{"formula": "tetragonal SnO", "sg": "P4/nmm", "case": "litharge structure, in tension along [001], other stresses relaxed", "xc": "optB88-vdW", "true tensile stress (at 15% tensile strain) [GPa]": 1.60, "true tensile stress (at 17.5% tensile strain) [GPa]": 1.62, "true tensile stress (at 20% tensile strain) [GPa]": 1.61, "true tensile stress (at 22.5% tensile strain) [GPa]": 1.55}
{"formula": "amorphous Al2O3 capped with amorphous ZrO2", "case": "O atom (bonded to 3 Zr at 2.05 to 2.11 Å; 3.4 Å from the defect's centre; 4.9 Å into the amorphous ZrO2 from the interface) at interstitial H (charge +1; 4.1 Å into the amorphous ZrO2 from the interface) in a stack", "xc": "HSE06 ΔSCF", "remark": "atoms' shifts narrowly missed their lab check; one small model of the interface", "core-level O 1s binding-energy shift (relative to the mean line inside the amorphous ZrO2 without the defect) [eV]": 0.27}